Simulation summary

1. TaNbAl6 (P4/mmm, No. 123): DFT (r2SCAN) mean Bader charge (Ta) -1.22 e, mean Bader charge (Nb) -0.61 e, mean Bader charge (Al) 0.31 e
2. Y2BiO5 (P21/c, No. 14): DFT (r2SCAN) mean Bader charge (Y) 2.25 e, mean Bader charge (Bi) 2.11 e, mean Bader charge (O) -1.32 e
3. TlF3 (Pnma): DFT (r2SCAN) mean Bader charge (Tl) 2.01 e, mean Bader charge (F) -0.67 e
4. V6NiPt (Pm-3): DFT (r2SCAN) mean Bader charge (V) 0.63 e, mean Bader charge (Ni) -1.44 e, mean Bader charge (Pt) -2.35 e
5. Nd(IO3)3 (P21/c, No. 14): DFT (r2SCAN) mean Bader charge (Nd) 2.35 e, mean Bader charge (I) 2.72 e, mean Bader charge (O) -1.17 e
6. Rb2AgCu2F7 (I4/mmm, No. 139): r²SCAN+U mean Bader charge (Rb) 0.90 e, mean Bader charge (Ag) 0.82 e, mean Bader charge (Cu) 1.45 e, mean Bader charge (F) -0.79 e
7. La6As2Te3Se (C2/m): r²SCAN+rVV10 mean Bader charge (La) 1.56 e, mean Bader charge (As) -1.85 e, mean Bader charge (Te) -1.37 e, mean Bader charge (Se) -1.54 e
8. Pd8Ga2Al (Immm, No. 71): DFT (r2SCAN) mean Bader charge (Pd) -0.39 e, mean Bader charge (Ga) 0.67 e, mean Bader charge (Al) 1.83 e